Calculated properties

MgZnTe2 in Pmc21, orthorhombic; LDA; calculated band gap Eg: 1.6 eV
BaCaNiSbO6 in F-43m; TPSS; average DOS within approximately ±0.4 eV of the Fermi level: 0.183 states/eV per atom
InB3N3P in R3m, rhombohedral; r²SCAN; E_form: -0.2 eV per atom
PdPt2Sb2 in R-3m, rhombohedral; optB86b-vdW; average DOS within approximately ±0.2 eV of the Fermi level: 0.372 states/eV per atom
Al3GaP2As2 in Amm2, orthorhombic, +0.8% uniaxial strain along [100]; r²SCAN; longest P bond length in the first coordination shell: 2.398 Å; ⟨ε⊥⟩: -0.191 %
Rb2PoCl6 in I4/m; r²SCAN; electron effective mass m*: 0.75 m_e
Na2GeMoN4 in I-4, -1.6% uniaxial strain along [001]; HSE06; calculated band gap Eg: 2.9 eV
GaAlPSb in R3m; LAK (remark: doubtful); electron effective mass m*: 0.30 m_e
AlVO4 in P2/c, monoclinic; PET-OMat-S (machine-learned potential); volume: 9 A^3/atom
In3AlN3P in P3m1, trigonal; SevenNet-0 (machine-learned potential); frequency of the lowest Γ-point optical mode (negative values denote imaginary frequencies): 45.56 cm^-1
Ta3PdZn2 in P4/mmm; PBEsol; average DOS within approximately ±0.2 eV of the Fermi level: 0.593 states/eV per atom; Voigt–Reuss–Hill shear modulus: 81.74 GPa; aggregate Young's modulus Y (VRH): 214.5 GPa; C11: 325.0 GPa; C12: 121.9 GPa; C13: 138.7 GPa
HfTe2 in P63mc, at 6 GPa; r2SCAN+D3(BJ) (remark: without LO-TO splitting); highest phonon wavenumber at q = 0 (without LO–TO splitting): 208 cm^-1